DFT results

Crystal, Theory, Remark, Reaction energy at infinite separation of the adsorbed species [eV]
ring opening of adsorbed cyclo[C(CHC)CCHCHCCH(O)] to CCHCHCC(CHC)CHO* on Ru(101̄5), optB88-vdW//rev-vdW-DF2, not checked against measurements, -0.57
the reaction Ni(CH2CHCH2)2* → Ni(CH2CHCH2)* + CH2CHCH2* on Ni(111), RPBE//rev-vdW-DF2, this method puts whole depositions too far uphill, -0.51